formula; space group; theory; C44 [GPa]; Voigt-Reuss-Hill Poisson ratio ν_VRH; speed of sound (longitudinal, polycrystalline) [km s⁻¹]; shear sound speed (polycrystalline) [km s⁻¹]; θ_D^el [K]
BaAgAs; P63/mmc; DFT-r2SCAN; 28.74; 0.234; 3.833; 2.260; 246.1